crystal, space group, case, functional, remark, result
gallium(III) nitride, No. 186, "Cu interstitial at the a+c mixed threading dislocation core, slip vector 1/3⟨11-23⟩, slip plane (1-100), line sense [0001], minimum-energy core found, single defect in a cell 10.4 Å long along the line", r2SCAN, "this method missed its lab check in Si; the core shifts or is rebuilt, so it depends on the defects' spacing; may not be converged with the cell's size", "E_b to the dislocation (q = +1, E_b > 0 attractive) 3.79 eV"
silicon, No. 227, "Al_Si at a Lomer edge dislocation, Burgers vector 1/2⟨110⟩, line along ⟨110⟩, glide plane (001), core structure: 5/7 ring, one defect per 15.4 Å of line", dielectric-dependent r2SCAN hybrid on r2SCAN geometries, the same calculation in r2SCAN missed its lab check; the crystal between the cell's cores is strongly sheared, "E_b to the dislocation (q = -1, E_b > 0 attractive) 1.02 eV"
silicon carbide, No. 186, "As_Si at a 30° Si-core Shockley partial on the (0001) basal plane, 4H polytype, Burgers vector 1/3⟨1-100⟩, line along ⟨11-20⟩, glide plane (0001), core structure: glide set, with its core atoms paired along the line, one defect per 12.3 Å of line", HSE06 on r2SCAN geometries, the same calculation in r2SCAN missed its lab check in Si, "defect–dislocation binding energy at E_F = E_V + 0.72 eV, positive for attraction 0.76 eV; defect–dislocation binding energy at E_F = E_V + 2.96 eV, positive for attraction 0.76 eV"
gallium(III) arsenide, No. 216, "Si_Ga at the As core of the 90° Shockley partial dislocation, Burgers vector 1/6⟨112⟩, line along ⟨110⟩, glide plane (111), core structure: glide set, with the double-period reconstruction, one defect per 16.0 Å of line", HSE06 on r2SCAN geometries, "the same calculation in r2SCAN missed its lab check in Si; includes the potential of a charged line, which depends on the cell", "E_b to the dislocation (q = +1, E_b > 0 attractive) 0.04 eV"
aluminum nitride, No. 186, "Fe substituting for Al at a c-type threading screw dislocation (TSD), b = [0001], u = [0001], lowest-energy core of those found, linear defect density 1/(10.0 Å)", HSE06 on r2SCAN geometries, the same calculation in r2SCAN missed its lab check in Si, "E_b to the dislocation (q = 0, E_b > 0 attractive) 1.33 eV; E_b to the dislocation (q = -1, E_b > 0 attractive) 1.85 eV"
molybdenum, No. 229, "substitutional Cu on the Mo site at an edge dislocation with a ⟨100⟩ Burgers vector, b = ⟨100⟩, ξ ∥ ⟨011⟩, (011) glide plane, defect repeated periodically every 8.9 Å along the line", RPBE on PBEsol geometries, the same calculation in r2SCAN missed its lab check in other metals, binding energy to the dislocation (positive = attractive) 1.48 eV
germanium, No. 227, "Cu_i at the 30° Shockley partial, Burgers vector 1/6⟨112⟩, line along ⟨110⟩, glide plane (111), core structure: glide set, with its core atoms paired along the line, one defect per 16.1 Å of line", HSE06 on r2SCAN geometries, the same calculation in r2SCAN missed its lab check in Si; an electronic state is unsure, "defect–dislocation binding energy at midgap E_F, q = -1 at the core and q = +1 in the bulk, positive for attraction 0.54 eV; E_b to the dislocation (q = +1, E_b > 0 attractive) 0.40 eV"
iridium, No. 225, "interstitial sulfur atom at the 1/2⟨110⟩ edge dislocation, 1/2⟨110⟩(111) slip system, dislocation line along ⟨112⟩, one defect every 9.4 Å along the dislocation", PBEsol, the same calculation in r2SCAN missed its lab check in other metals, binding energy to the dislocation (positive = attractive) 4.93 eV